- h-BN, vacant B site, at the measured lattice, charge 0, spin 1/2, about C2v symmetry, nucleus: B with 3 N at 1.41 to 1.45 Å, 1.41 Å from the atom with the most spin, mean of 2 alike: DD-PBE0 on HSE06 geometries (remark: may be spin-contaminated) a$_{iso}$(¹¹B) -11.8 MHz, axial part b of the boron-11 hyperfine tensor (where A∥ = a + 2b) 6.53 MHz, C$_Q$(¹¹B) 3.48 MHz, atomic spin population (Voronoi partitioning) 0.005 electrons